crystal	case	method	remark	shortest bond length Co-Co [Å]	longest bond length Co-Co [Å]	bond length Co-Mo (to the adsorbate) [Å]
bare Co(0001)	surface Co atom (bonded to 9 Co, and to Mo of the adsorbate; 0.2 Å below the adsorbate-free surface's top heavy atom) beside the adsorbed product of the step MoCl4* → MoCl3* + Cl* (earlier: MoCl5 dissociates at its bond to Cl), coverage 1.19 per nm²	r2SCAN+rVV10	the product may have lower forms	2.32	2.48	2.23